DFT results

interface model of orthorhombic Hf₀.₅Zr₀.₅O₂(100) on a-SiO₂, O atom (bonded to 2 Zr at 2.04 to 2.16 Å and 1 Hf at 2.07 Å; 2.4 Å from the defect's centre; 2.9 Å into the orthorhombic Hf0.5Zr0.5O2 from the interface) at an O vacancy (charge 0; 1.8 Å into the orthorhombic Hf0.5Zr0.5O2 from the interface) in a stack by r2SCAN ΔSCF on HSE06 geometries (remark: atoms' shifts narrowly missed their lab check; one small model of the interface; the alloy is an ordered stand-in) → core-level O 1s binding-energy shift (relative to the mean line inside the orthorhombic Hf0.5Zr0.5O2 without the defect) -0.32 eV
boron–lanthanum neutral-atom pair in isolation, lowest electronic state found by scalar-relativistic r2SCAN → energy of the next electron configuration found above the lowest at 0.15 Å separation 0.20 eV, energy of the next electron configuration found above the lowest at 0.2 Å separation 0.07 eV, energy of the next electron configuration found above the lowest at 0.25 Å separation 0.14 eV, energy of the next electron configuration found above the lowest at 0.45 Å separation 0.82 eV, energy of the next electron configuration found above the lowest at 0.5 Å separation 0.27 eV, energy of the next electron configuration found above the lowest at 0.7 Å separation 0.55 eV
amorphous indium gallium zinc oxide with an atomic ratio of In:Ga:Zn = 2:1:3, 12 O atoms (those within 4 Å of the defect) at an O vacancy (charge 0; the missing O was bonded to 2 In and 1 Zn; nearest metals Zn at 1.7 Å, In at 1.9 Å, In at 2.1 Å, In at 3.3 Å and Zn at 3.5 Å) by r2SCAN (remark: not checked against measurements; a learned potential made the glass; it may ionize in a larger cell) → site-averaged initial-state O 1s CLBE shift relative to the same sites without the defect 0.11 eV
bare InP(110), C atom (bonded to 2 H, O and C) of intact adsorbed EtOH, coverage 0.68 per nm² by r2SCAN ΔSCF on r2SCAN+rVV10 geometries (remark: its lab check passed, but had no case like this) → C 1s core ionization energy (relative to the vacuum level of the surface with no adsorbate, calibrated using one experimental peak) 291.79 eV
β-gallia (space group C2/m, #12), Vac(O)–Vac(O) complex, on the O site with 3 Ga neighbours at a mean 1.91 Å and the O site with 3 Ga neighbours at a mean 1.87 Å, net spin 0 μB at charge +2 and 1 μB at charge +1 by r2SCAN (remark: one charge is never the lowest (negative U); this method missed its lab check) → (+2/+1) CTL above the VBM 2.49 eV, (+2/+1) CTL below the CBM 0.53 eV
bare W(110), reaction [S]* + MoCp2H2 → H* + [S]MoH(C5H5)2* (MoCp2H2 = bis(cyclopentadienyl)dihydridomolybdenum) at a full inhibitor layer of butanethiol (bound by BuSH → C4H9* + S* + ½ H2; 2.7 per nm²), 1.48 nm² cell, gas at 10 Pa by transition-state theory on rev-vdW-DF2//r2SCAN+rVV10 (remark: not checked against measurements; a spectator ligand has slipped on or left its metal; with estimated vibrations) → log10 of the rate constant from the adsorbed state in s⁻¹ at 250 °C -13.3
famatinite-type Cu₃AsSe₄, r2SCAN structure by PBEsol + Boltzmann transport with a constant mean free path (remark: the same calculation in r2SCAN missed its lab check; a component's sign depends on the scattering that is assumed) → low-field Hall coefficient R0 for H ∥ a at T = 295 K 7.94 ×10⁻¹⁰ m³/C, weak-field ordinary Hall constant at 295 K for a c-axis field (positive if hole-like) 1.17 ×10⁻¹⁰ m³/C, 295 K ordinary Hall coeff. (low field, avg. over directions, − for electrons, + for holes) 5.68 ×10⁻¹⁰ m³/C
CH2CCHCCH adsorbed on Al/Ni-terminated NiAl(110) by detailed balance with unit sticking on RPBE//rev-vdW-DF2 (remark: the same calculation in rev-vdW-DF2 missed its lab check on binding energies) → log₁₀ of the desorption rate coefficient in s⁻¹ at 200 °C 4.0, log₁₀ of the desorption rate coefficient in s⁻¹ at 300 °C 6.8, log₁₀ of the desorption rate coefficient in s⁻¹ at 400 °C 8.7